First-principles data

Formula	Space group	Method	Cell volume per atom [A^3/atom]
RbPt2Se3	R-3m	DFT-HSE06	27.5
MgScS2	R-3m	BEEF-vdW	18.0
GeSi3C4	P-4m2	DFT-PBEsol	10.7
Nb2Mo3	R-3m	r²SCAN+D3(BJ)	16.3